Simulation summary

Q: What does r2SCAN give for MnCr2SnO6 [R3]?
A: The formation energy is -2.12 eV atom⁻¹.

Task: estimate the PET-OMat-S (machine-learned potential) result for Ti2Si3C5 [Imm2].
Answer: formation energy -0.13 eV atom⁻¹

Task: estimate the OFR2 result for Pt8AgAu [P2/m].
Answer: formation energy 0.00 eV atom⁻¹

Task: estimate the LDA result for ordered InTe0.5Se0.5 [R3m].
Answer: formation energy -0.37 eV atom⁻¹

Q: What does mBEEF give for Cd5ZnTe3SSe2 [Cm] (remark: doubtful: it includes the strain energy of another functional's geometry)?
A: The formation energy is -0.61 eV atom⁻¹.

Q: What does PET-OMat-S (machine-learned potential) give for GaAl2As2Sb [I-4m2]?
A: The formation energy is -0.29 eV atom⁻¹.

Q: What does PBEsol give for Ag4Zn2Al [I4/mmm]?
A: The formation energy is 0.00 eV atom⁻¹.

Task: estimate the WC result for Zn5InGe [P4/mmm] (remark: doubtful: it includes the strain energy of another functional's geometry).
Answer: formation energy 0.19 eV atom⁻¹

Task: estimate the HSE06 result for NaScAg2Cl6 [R3].
Answer: formation energy -1.57 eV atom⁻¹

Task: estimate the HSE06 result for Ga3InN3As [P3m1].
Answer: formation energy -0.26 eV atom⁻¹

Q: What does rVV10 give for ordered Zr0.75Ti0.25Se2 [R-3m]?
A: The formation energy is -1.23 eV atom⁻¹.

Task: estimate the LDA result for NbGa [Cmcm].
Answer: formation energy -0.39 eV atom⁻¹

Task: estimate the PBEsol result for In3Ga2B2As7 [R3m].
Answer: formation energy 0.07 eV atom⁻¹

Q: What does PBEsol give for WTiMoS6 [P3m1] (remark: doubtful: it includes the strain energy of another functional's geometry)?
A: The formation energy is -1.10 eV atom⁻¹.

Task: estimate the BEEF-vdW result for TiWN [Imma].
Answer: formation energy -0.69 eV atom⁻¹

Q: What does BEEF-vdW give for BiSbSTeSe [Cm]?
A: The formation energy is -0.26 eV atom⁻¹.

Task: estimate the r2SCAN result for LaYC4 [Cmmm].
Answer: formation energy -0.38 eV atom⁻¹

Q: What does PBEsol give for ordered Cs0.5K0.5MgSb0.25As0.75 [I4mm]?
A: The formation energy is -0.64 eV atom⁻¹.

Q: What does r2SCAN give for PtSTe [F-43m]?
A: The formation energy is -0.43 eV atom⁻¹.

Task: estimate the MACE-MPA-0 (machine-learned potential) result for BaSr2O3 [Immm].
Answer: formation energy -2.75 eV atom⁻¹

Task: estimate the r2SCAN result for BaLa2O4 [Fd-3m].
Answer: formation energy -3.41 eV atom⁻¹

Q: What does AM05 give for ordered SnS0.5Se0.5 [R-3m]?
A: The formation energy is -0.46 eV atom⁻¹.

Q: What does optB88-vdW give for ordered CsLiCdTe1.5Se0.5 [C2]?
A: The formation energy is -1.03 eV atom⁻¹.

Q: What does SevenNet-0 (machine-learned potential) give for K2ZrTeO6 [Fm-3m]?
A: The formation energy is -2.06 eV atom⁻¹.